First-principles data

Q: What does r2SCAN meta-GGA give for AgP2O6 (P2/m, no. 10)?
A: The crystal density is 3.15 g/cc and the cohesive energy per atom is 4.74 eV per atom.

Task: estimate the r2SCAN meta-GGA result for BaSrPdTeO6 (I-4).
Answer: crystal density 6.60 g/cc, formation energy with respect to competing phases 75 meV atom⁻¹ and cohesive energy per atom 4.64 eV per atom

Q: What does DFT (PBE) give for Ta10V2O7 (Amm2, no. 38)?
A: The crystal density is 13.18 g/cc, the formation energy with respect to competing phases is 45 meV atom⁻¹, the cohesive energy per atom is 7.44 eV per atom and the density of states at the Fermi level is 0.49 per eV per atom.

Task: estimate the r2SCAN meta-GGA result for KCo2O4 (P2_1/m, no. 11).
Answer: crystal density 4.32 g/cc, cohesive energy per atom 4.56 eV per atom and density of states at the Fermi level 0.25 per eV per atom

Q: What does r2SCAN meta-GGA give for NiIrZnAl (R3m, no. 160)?
A: The crystal density is 11.26 g/cc, the formation energy with respect to competing phases is 69 meV atom⁻¹, the cohesive energy per atom is 4.79 eV per atom and the density of states at the Fermi level is 0.38 per eV per atom.

Task: estimate the r2SCAN meta-GGA result for RbCr(C2O4)2·2H2O (C2/m, no. 12).
Answer: crystal density 2.37 g/cc, formation energy with respect to competing phases 38 meV atom⁻¹ and cohesive energy per atom 5.02 eV per atom

Task: estimate the r2SCAN+D4 result for HgHfN2 (R-3m, no. 166).
Answer: crystal density 11.35 g/cc and formation energy with respect to competing phases 280 meV atom⁻¹

Q: What does r2SCAN meta-GGA give for BaThO3 (R3c, no. 161)?
A: The crystal density is 7.53 g/cc and the cohesive energy per atom is 6.90 eV per atom.
As measured, BaThO3 (phase not stated) has a density of 7.66 g/cm³.